| crystal | space group | method | result |
|---|---|---|---|
| Ca4AgAl | P4/mmm | DFT-r2SCAN | Ag 4d orbital occupancy per atom 9.9; centre of gravity of the occupied Ag 4d states with respect to the Fermi energy -4.97 eV; Al 3p orbital occupancy per atom 3.1; centre of gravity of the occupied Al 3p states with respect to the Fermi energy -1.35 eV |
| ZrRhGa | Pnma | DFT-r2SCAN | Ga 4p orbital occupancy per atom 2.4; centre of gravity of the occupied Ga 4p states with respect to the Fermi energy -2.86 eV |
| WP4O12 | C2/c | r2SCAN+U | W 5d orbital occupancy per atom 3.5; occupied W 5d band center relative to the valence band maximum -3.94 eV; P 3p orbital occupancy per atom 1.0; occupied P 3p band center relative to the valence band maximum -6.96 eV; O 2p orbital occupancy per atom 4.8; occupied O 2p band center relative to the valence band maximum -4.54 eV |
| C18H16N2S2 | P-1 | r2SCAN+rVV10 | S 3p orbital occupancy per atom 3.9; occupied S 3p band center relative to the valence band maximum -3.02 eV |
| C6H6BClO2 | P21/c | r2SCAN+rVV10 | O 2p orbital occupancy per atom 4.9; occupied O 2p band center relative to the valence band maximum -4.53 eV; Cl 3p orbital occupancy per atom 5.1; occupied Cl 3p band center relative to the valence band maximum -2.62 eV |
| SrCa2Ga | Cmcm | DFT-r2SCAN | Ga 4s orbital occupancy per atom 1.7; centre of gravity of the occupied Ga 4s states with respect to the Fermi energy -5.78 eV; Ga 4p orbital occupancy per atom 3.8; centre of gravity of the occupied Ga 4p states with respect to the Fermi energy -1.08 eV |
| CaCu3Ga2Nb2O12 | Pn-3 | r2SCAN+U | Nb 4d orbital occupancy per atom 2.5; occupied Nb 4d band center relative to the valence band maximum -4.07 eV; O 2p orbital occupancy per atom 5.0; occupied O 2p band center relative to the valence band maximum -2.71 eV |
| Y3AuIn3Ge2 | P-62m | DFT-r2SCAN | Y 4d orbital occupancy per atom 2.1; centre of gravity of the occupied Y 4d states with respect to the Fermi energy -2.57 eV; Au 5d orbital occupancy per atom 9.5; centre of gravity of the occupied Au 5d states with respect to the Fermi energy -5.70 eV; In 5s orbital occupancy per atom 1.1; centre of gravity of the occupied In 5s states with respect to the Fermi energy -6.33 eV |
| Mg4AgGa5 | P4/mmm | DFT-r2SCAN | Ag 4d orbital occupancy per atom 9.7; centre of gravity of the occupied Ag 4d states with respect to the Fermi energy -5.33 eV; Ga 4s orbital occupancy per atom 1.4; centre of gravity of the occupied Ga 4s states with respect to the Fermi energy -6.07 eV; Ga 4p orbital occupancy per atom 2.7; centre of gravity of the occupied Ga 4p states with respect to the Fermi energy -3.25 eV |
| Ti3Ni4Bi4 | I-42m | DFT-r2SCAN | Ti 3d orbital occupancy per atom 2.9; occupied Ti 3d band center relative to the valence band maximum -1.73 eV; Ni 3d orbital occupancy per atom 8.9; occupied Ni 3d band center relative to the valence band maximum -2.08 eV; Bi 6s orbital occupancy per atom 1.7; occupied Bi 6s band center relative to the valence band maximum -11.34 eV |
| Ba4RhNBr2 | P2/m | r2SCAN+rVV10 | Ba 5p orbital occupancy per atom 6.0; occupied Ba 5p band center relative to the valence band maximum -13.02 eV; Rh 4d orbital occupancy per atom 9.1; occupied Rh 4d band center relative to the valence band maximum -1.06 eV; N 2p orbital occupancy per atom 4.7; occupied N 2p band center relative to the valence band maximum -0.74 eV |
| CsTlMoBr6 | P-31c | r2SCAN+U+rVV10 | Cs 5p orbital occupancy per atom 6.0; occupied Cs 5p band center relative to the valence band maximum -7.67 eV; Tl 6s orbital occupancy per atom 1.6; occupied Tl 6s band center relative to the valence band maximum -4.40 eV; Tl 6p orbital occupancy per atom 1.1; Mo 4d orbital occupancy per atom 4.6 |
| Y2ScRh5Si2 | P4/mbm | DFT-r2SCAN | Y 4d orbital occupancy per atom 2.0; centre of gravity of the occupied Y 4d states with respect to the Fermi energy -2.95 eV; Sc 3d orbital occupancy per atom 1.7; centre of gravity of the occupied Sc 3d states with respect to the Fermi energy -2.14 eV; Rh 4d orbital occupancy per atom 8.4; centre of gravity of the occupied Rh 4d states with respect to the Fermi energy -2.99 eV |
| CsGaHP3O10 | Pca21 | DFT-r2SCAN | Cs 5p orbital occupancy per atom 6.0; occupied Cs 5p band center relative to the valence band maximum -5.59 eV; Ga 4s orbital occupancy per atom 0.5; occupied Ga 4s band center relative to the valence band maximum -7.36 eV; Ga 4p orbital occupancy per atom 0.8; occupied Ga 4p band center relative to the valence band maximum -5.21 eV |
| C7H16N2O4 | P21 | r2SCAN+rVV10 | C 2p orbital occupancy per atom 2.6; occupied C 2p band center relative to the valence band maximum -4.89 eV; H 1s orbital occupancy per atom 0.6; occupied H 1s band center relative to the valence band maximum -5.18 eV; O 2p orbital occupancy per atom 4.7; occupied O 2p band center relative to the valence band maximum -2.81 eV |
| Ru6Cu3Sb8 | P-3m1 | DFT-r2SCAN | Sb 5p orbital occupancy per atom 3.2; centre of gravity of the occupied Sb 5p states with respect to the Fermi energy -4.01 eV |